isolated neutral C–Zn atom pair, head-on impact, CM-frame energies, lowest electronic state obtained
functional: scalar-relativistic LDA
remark: not checked against measurements
distance of closest approach (at 1 eV): 1.425 Å
distance of closest approach (at 3 eV): 1.340 Å
distance of closest approach (at 10 eV): 1.175 Å
distance of closest approach (at 30 eV): 0.967 Å
distance of closest approach (at 100 eV): 0.722 Å
distance of closest approach (at 300 eV): 0.534 Å

isolated neutral As–Kr atom pair, head-on impact, CM-frame energies, lowest electronic state obtained
functional: scalar-relativistic Hartree-Fock
remark: not checked against measurements
distance of closest approach (at 1000 eV): 0.614 Å
distance of closest approach (at 3000 eV): 0.4277 Å

isolated neutral Ga–Tl atom pair, head-on impact, CM-frame energies, lowest electronic state obtained
functional: scalar-relativistic PBE0
remark: not checked against measurements
distance of closest approach (at 300 eV): 0.924 Å
distance of closest approach (at 1000 eV): 0.680 Å
distance of closest approach (at 3000 eV): 0.501 Å

isolated neutral Al–Pd atom pair, head-on impact, CM-frame energies, lowest electronic state obtained
functional: scalar-relativistic PBE0
remark: not checked against measurements
distance of closest approach (at 1000 eV): 0.521 Å
distance of closest approach (at 3000 eV): 0.3512 Å